Calculated properties

Q: What does rev-vdW-DF2 give for cyclo[CH(SiH3)CHCHCHCH]* → cyclo[CH(SiH2)CHCHCHCH]* + H* on the Si-terminated (110) surface of Mo5Si3 (remark: not checked against measurements)?
A: The reaction energy E_rxn, non-interacting separate adsorbates is -0.86 eV.

Task: estimate the r²SCAN result for cleavage on the (101) plane of copper dialuminide (I4/mcm) (C16 phase, cleavage between adjacent Al layers, interlayer spacing 1.20 Å).
Answer: surface broken bond density Db 52.2 per nm² and longitudinal modulus along the plane normal 177 GPa

Task: estimate the ωB97X-D3(BJ) result for the transition state of the gas-phase reaction RuCp2 + Si(NH2)4 → Ru(NH2)Cp + Si(NH2)3(cyclo[CHCHCHCHCH]) (singlet path, step 1 of 2; second reactant: a molecular model of an amino group; surface modeled: silicon nitride).
Answer: imaginary-mode wavenumber (magnitude) 94 cm-1

Task: estimate the r2SCAN on HSE06 geometries result for the (Va(O) + Ti(Hf)) complex in hafnon (hafnium silicate) (charge -2, spin 1, about Cs symmetry, nucleus: Hf with 7 O at 2.07 to 2.27 Å, 3.28 Å from the atom with the most spin) (remark: hardly checked against measurements for such a metal; the isotropic part lacks core polarization).
Answer: ¹⁷⁷Hf isotropic hyperfine parameter a_iso 8.84 MHz and axial part (A∥ − A_iso)/2 of the ¹⁷⁷Hf hyperfine tensor 1.56 MHz

Q: What does HSE06 on r2SCAN+rVV10 geometries give for antipolar o-HfO2 (Pbca) doped with 6.25 cat.% Gd and with F on 3.12% of the anion sites (no applied stress, one SQS realization with cell contents Hf30Gd2O62F2) (remark: not checked against measurements; 4f levels left out)?
A: The highest occupied level relative to that of the polar Pca2_1 phase, aligned at the anions is -0.13 eV and the conduction band minimum relative to that of the polar Pca21 phase (aligned at the anions) is -0.20 eV.

Q: What does transition-state theory on RPBE//r2SCAN+rVV10 give for the ligand transfer F* + SiF2Cl2 → Cl* + SiF3Cl, which hands Cl to a top Hf atom (originally bonded to 5 F and 3 O) on fluorinated (-111)-oriented slab of monoclinic HfO2 with 18.3 × 10¹⁴ fluorine atoms per cm² (1.31 nm^2 surface supercell) (remark: r2SCAN+rVV10 missed its lab check on barriers; the barrier may be largely the molecule's release from another site; the starting site has a lower form; the surface is metastable, as it has a lower form)?
A: The base-10 logarithm of the forward rate per unoccupied site in s⁻¹, from the gas at 1 Torr, 150 °C is -21.2, the base-10 logarithm of the forward rate per unoccupied site in s⁻¹, from the gas at 1 Torr, 250 °C is -17.1 and the base-10 logarithm of the forward rate per unoccupied site in s⁻¹, from the gas at 1 Torr, 350 °C is -14.3.

Task: estimate the RPBE//r2SCAN+rVV10 result for the reaction Ge-H* + ZrCp(NMe2)3 → Ge-NMe2* + ZrH(C5H5)(NMe2)2 (ligand's swap with surface hydrogen) on Ge(100)-(2×1), with one H on each dimer atom (1.28 nm² cell) (remark: not checked against measurements).
Answer: E_ads of the unreacted molecule (negative = bound) 0.56 eV, reaction energy from separated reactants to separated products 0.93 eV, reaction energy from separated reactants to adsorbed products, before desorption 2.27 eV and desorption energy E_des (gaseous product) -1.33 eV

Task: estimate the HISS result for S at the O site near the interface of a-HfO2 on ML MoS2 (6.0 Å from interface 1 in a-HfO2, coordinated by 3 Hf) (remark: one site in one model; the same calculation in HSE06 missed its lab check).
Answer: thermodynamic charge transition level ε(+2/0) relative to the valence band maximum of monolayer MoS2 1.16 eV

Q: What does LAK on r2SCAN geometries give for an O atom (bonded to 3 In and 1 Zn; to 4 In without the defect; 3.18 Å from the defect) at interstitial H (charge -1; as H on metal; nearest metals In at 1.9 Å, In at 1.9 Å, In at 3.2 Å, In at 3.2 Å and In at 3.5 Å) in amorphous ternary oxide containing indium and zinc in a mole ratio of 5 to 1 (remark: such values missed their lab check; a learned potential made the glass; usually not the lowest form at this charge; includes a lasting rearrangement of the glass)?
A: The ¹⁷O C_Q is 3.02 MHz.

Task: estimate the optB88-vdW//rev-vdW-DF2 result for the reaction Ru(PhEt)(chd)* → Ru(chd)* + PhEt* on Ru(10-15) precovered with 5.9 NH per nm² (1.69 nm² cell, PhEt: ethylbenzene, chd: 1,3-cyclohexadiene) (remark: the same calculation in rev-vdW-DF2 missed its lab check on clean surfaces' barriers; the layer rearranges into a higher form than its reference, and a lower one may exist; the search may have missed a lower arrangement of the layer).
Answer: ETS − E(gas-phase reactant) -2.49 eV

Task: estimate the DD-PBE0 result for interstitial O in amorphous In-Ga-Zn-O with an In:Ga:Zn atomic ratio of 4:1:1 (site hosting a peroxo group at defect charge 0, one O bound to two In (2.15, 2.37 Å) and the other to three In (2.15, 2.28, 2.38 Å)) (remark: a learned potential made the glass; not checked against measurements, and a related check on crystals missed; a single hole may be bound too weakly; one site in one model; includes a lasting rearrangement of the glass).
Answer: defect correlation energy U_eff -0.55 eV

Q: What does r2SCAN+rVV10 give for the band of the Si-C stretch of CH3 bonded to Si (one mode per cell) at the reacting site after the step O-H* + HfCl4 → O-HfCl3* + HCl on α-cristobalite SiO2(101) with 2.4 trimethylsilyl-capped oxygen atoms and 2.4 OH groups per nm² (supercell cross-section 1.6 nm²) (remark: not checked against measurements; one of several forms of this termination; the product may have lower forms; less sure, as it couples to atoms that were held)?
A: The per-cell infrared absorption intensity for light polarized normal to the surface is 0.1 km/mol.

Task: estimate the r2SCAN-D4/SMD//B3LYP-D4 result for the wet chemical oxidation of the Ge-Si bond in SiGe (cluster model GeH2(SiH3)-SiH3) by aqueous H2O2 (explicit solvation by 6 extra waters, 1 molar etchant, oxidation in more than one elementary step) (remark: this method missed its lab check).
Answer: G(reactant complex) − G(separated reactants) at 25 °C 27.1 kJ/mol, free energy of the Si–O bond-forming transition state TS1 relative to the isolated reactants at 25 °C 80.2 kJ/mol, free energy ΔG of the first reaction intermediate (scissile bond intact) relative to the separate reactants at 25 °C 74.6 kJ/mol, ΔG‡(TS2) with respect to the separated reactants for Ge–Si bond scission at 25 °C 103.1 kJ/mol, free energy of INT2 (bond broken, no replacement group bound) with respect to the isolated reactants at 25 °C 89.6 kJ/mol and Gibbs energy of the third transition state relative to the separated reactants (Ge-O forms, O-O breaks and H transfer, 25 °C) 103.8 kJ/mol

Task: estimate the r²SCAN result for In-doped rocksalt Zn0.67Mg0.33O with In on 4.17% of cation sites and charge-compensating cation vacancies on 2.08% (no applied stress, one SQS realization with cell contents Zn29Mg16In2O48) (remark: not checked against measurements).
Answer: cell parameter a 4.264 Å

Task: estimate the rev-vdW-DF2//r2SCAN+rVV10 result for the reaction Ba(OCH3)* + F* + CH3OH(g) → Ba(OCH3)2* + HF(g) at a top Ba atom (originally bonded to 7 F) on BaF2(111) (1.48 nm² cell) (remark: not checked against measurements).
Answer: reaction energy of the ligand's uptake 0.85 eV

Q: What does r2SCAN+rVV10 give for the band of the C-H stretch of CH3 bonded to Si and W (the lower in wavenumber of 2 such; 2 modes per cell) at the reacting site after the step SiMe3(NMe2) → SiMe3* + NMe2* on bare W(110) (1.1 nm² cell) (remark: not checked against measurements; the product may have lower forms)?
A: The per-cell infrared absorption intensity for light polarized normal to the surface is 0.4 km/mol.

Task: estimate the r²SCAN result for H interstitial in amorphous In-Sn-O (In:Sn = 5:1) (+1 charge state, OH with O bonded to In×3 (2.16/2.24/2.27 Å), d(H···O) = 1.73 Å to the next O) (remark: a learned potential made the glass; this method's wavenumbers just missed their lab check).
Answer: calculated harmonic O-H stretch frequency 3142 cm-1, interatomic distance of the O–H bond 0.996 Å and Bader net charge on hydrogen 0.61 e

Q: What does binary-encounter-Bethe (BEB) theory on G0W0 levels//ωB97X-D3(BJ) give for gaseous Mo(CO)(NO) (name: carbonyl(nitrosyl)molybdenum) (remark: not checked against measurements; a ground state's spin is unsure)?
A: The maximum of the total ionization cross section σ_ion(E) for electron collisions is 13.7 Å² and the electron energy at the ionization cross section maximum is 76 eV.

Q: What does LC-ωPBE-D3(BJ)/SMD//B3LYP-D4 give for the aqueous cleavage of the Si-Ge bond of SiH(GeH3)2-GeH3 (a cluster model of SiGe) by water (helped by H3PO4) (3 further explicit waters, etchant at 1 mol/L, direct path with no adduct) (remark: this method missed its lab check)?
A: The G(reactant complex) − G(separated reactants) at 25 °C is 27.5 kJ/mol, the Gibbs energy of the first transition state relative to the separated reactants (Si-O forms, Si-Ge breaks and 2 H transfers, 25 °C) is 144.1 kJ/mol, the ΔG(INT) relative to isolated reactants (bond cleaved, new group on central atom, T = 25 °C) is 136.4 kJ/mol, the G(TS2, 3 H transfers) − G(separated reactants) at 25 °C is 135.4 kJ/mol and the ΔG(separated reactants → product complex) at 25 °C is -2.6 kJ/mol.

Task: estimate the PBEsol on r2SCAN geometries result for Mg migration by the interstitial mechanism in HfB2 (P6/mmm) (remark: not checked against measurements).
Answer: activation energy for migration within the (001) plane 2.28 eV, migration energy for three-dimensional diffusion 2.92 eV, energy of the true interstitial relative to the lowest-energy configuration, in which it occupies a host site 1.75 eV and activation energy for migration as a true interstitial, with no stop on a host atom's site 0.52 eV

Task: estimate the r²SCAN result for an O atom (bonded to 4 Zn; 3.60 Å from the defect) at interstitial H (charge -1; as a hydroxyl; nearest metals Zn at 2.5 Å, Zn at 2.5 Å, Zn at 2.6 Å, Zn at 2.6 Å and Zn at 2.9 Å) in amorphous ternary oxide containing gallium and zinc in a mole ratio of 1 to 5 (remark: not checked against measurements; a learned potential made the glass; it may ionize in a larger cell; metals trap two of the electrons, and in HSE06 such forms are almost never as stable as charge +1; includes a lasting rearrangement of the glass; without the cell's charged background, about 0.2 eV higher per unit of positive charge; with the core hole its sign may differ).
Answer: O 1s BE shift (initial state only) vs. mean O BE of the defect-free film -0.05 eV and ΔEB(O 1s, initial state) with respect to the same site in the defect-free cell -0.19 eV

Task: estimate the r2SCAN-D4/SMD//B3LYP-D4 result for Ge–O bond cleavage of the Ge(GeH3)2(OH)–OGeH3 cluster (native GeOx model) by OH⁻ in water (3 additional explicit water molecules, 1 M etchant, associative mechanism) (remark: this method missed its lab check).
Answer: G(reactant complex) − G(separated reactants) at 25 °C 5.2 kJ/mol, Gibbs free energy difference ΔG at 25 °C of transition state 1 (Ge-O formation accompanied by H transfer) with respect to the sum of the isolated reactants 33.3 kJ/mol, G(adduct intermediate) − G(separated reactants) at 25 °C 22.2 kJ/mol, ΔG‡(TS2) with respect to the separated reactants for Ge–O bond scission at 25 °C 28.8 kJ/mol and ΔG(separated reactants → product complex) at 25 °C 4.3 kJ/mol

Q: What does harmonic transition-state theory on r2SCAN+rVV10//rev-vdW-DF2 give for the reaction Hf(CH3)2Cp2* → Hf(cyclo[CCHCHCHCH])(CH3)2(Cp)* + H* on Hf/N-terminated HfN(100) (remark: the same calculation in rev-vdW-DF2 missed its lab check on barriers; an adsorbed state has a lower form, perhaps behind a barrier; the saddle has no imaginary mode on a rigid slab)?
A: The log10(kf/s⁻¹) at 200 °C is 8.0, the log10(kf/s⁻¹) at 300 °C is 8.6 and the log10(kf/s⁻¹) at 400 °C is 9.0.

Q: What does r2SCAN+rVV10 give for (Al, Mo)-codoped t-Hf0.5Zr0.5O2 (P42/nmc) with dopants on 12.5% and 6.25% of cation sites, respectively (no applied stress, one SQS realization with cell contents Hf13Zr13Al4Mo2O64) (remark: this method missed its lab check; the tetragonal cell is distorted, and is tetragonal only on average)?
A: The ⟨ε^S⟩, static relative permittivity is 29.3, the smallest principal component of the clamped static dielectric tensor is 18.5, the middle eigenvalue of the static dielectric tensor at fixed strain is 31.0 and the highest principal static relative permittivity at constant strain is 38.4.

Q: What does r²SCAN give for an O atom (bonded to 2 Ga and 1 Zn; 2.53 Å from the defect) at an O vacancy holding two H (charge 0; as two H on metals; the missing O was bonded to 2 Ga and 1 Zn; nearest metals Ga at 1.7 Å, Ga at 1.9 Å, Zn at 2.0 Å, Ga at 3.0 Å and Ga at 3.2 Å) in amorphous ternary oxide containing gallium and zinc in a mole ratio of 5 to 1 (remark: such values missed their lab check; a learned potential made the glass)?
A: The ¹⁷O C_Q is -2.17 MHz and the electric field gradient asymmetry parameter is 0.80.

Task: estimate the PBEsol on r2SCAN+rVV10 geometries result for MgO in the rock-salt structure with Zn occupying 2 of the 16 Mg sites in the cell (one quasi-random cell, stress-free, space group Fmmm, pseudocubic axes a ≤ b ≤ c) (remark: not checked against measurements).
Answer: mean Born dynamical charge of oxygen in the a direction -2.01 e, bb component of the Born effective charge tensor averaged over O sites -2.01 e and mean Z*cc(O) -2.01 e

Q: What does HSE06 give for interstitial Rh in zinc-blende GaAs (F-43m) (in its lowest form at each charge)?
A: The (+1/0) charge transition level above the VBM at -1.5% hydrostatic volume change is 0.780 eV, the (+1/0) charge transition level above the VBM at +1.5% hydrostatic volume change is 0.785 eV, the ε(+1/0) − E_VBM at -2% (001) biaxial strain, lowest-energy orientation is 0.561 eV, the ε(+1/0) − E_VBM at +2% (001) biaxial strain, lowest-energy orientation is 0.575 eV, the defect level E(+1/0) − Ev in the most stable orientation, uniaxially stressed along [110] to -1% strain is 0.682 eV and the defect level E(+1/0) − Ev in the most stable orientation, uniaxially stressed along [110] to +1% strain is 0.733 eV.

Task: estimate the ωB97M-V with measured sublimation enthalpies result for the reaction 3 MoO2Cl2(g) + 4 N2H4(g) → Mo(s) + 2 MoOCl3(g) + 4 H2(g) + 4 N2(g) + 4 H2O(g) (remark: this method missed its lab check).
Answer: ΔHr at 298 K -4.83 eV

Task: estimate the HSE06 ΔSCF on r2SCAN geometries result for an O atom (neighbours Ga at 1.81 Å (which has 4 O), Zn at 1.89 Å (4 O), Zn at 1.98 Å (5 O)) in amorphous In-Ga-Zn-O (In:Ga:Zn = 1:4:1) (quenched structure 5, no defects) (remark: not checked against measurements; a learned potential made the glass).
Answer: ΔBE(O 1s) relative to the O mean in the defect-free film -0.41 eV

Q: What does r2SCAN+rVV10 with HSE06 band edges give for Rh on Al's site in AlSb (F-43m) (remark: such peaks were too low in GaN)?
A: The luminescence peak if a centre of charge -1 captures a hole radiatively is 0.80 eV.

Task: estimate the ωB97M-V/SMD//B3LYP-D4 with no outer waters result for the complex formation equilibrium [Fe(H2O)6]³⁺ + C7H4O3²⁻ ⇄ [Fe(C7H4O3)(H2O)4]⁺ + 2 H2O in aqueous medium (ligand, in any protonation state: salicylate) (remark: this method missed its lab check; the method's mean absolute error on like measurements is 9.3 log units).
Answer: log10 of the stability constant at 25 °C 38.7 and standard molar Gibbs energy of reaction at 25 °C -220.8 kJ/mol

Task: estimate the rev-vdW-DF2 on r2SCAN+rVV10 geometries result for one He atom in CaMgSi2O6 (amorphous) (at the limiting aperture of a single model cell, centered 1.92 Å from the closest atom of the undeformed glass, with a nearest contact of 2.14 Å from diffusant He to network Ca) (remark: not checked against measurements; a learned potential made the glass; bonds of the glass change; what the saddle joins is unconfirmed; the barrier is only a lower bound for its path).
Answer: percolation barrier for permeation through the glass, measured from the free gas 0.86 eV and energy barrier for diffusion along the easiest path through the glass (highest point minus lowest-energy site) 0.74 eV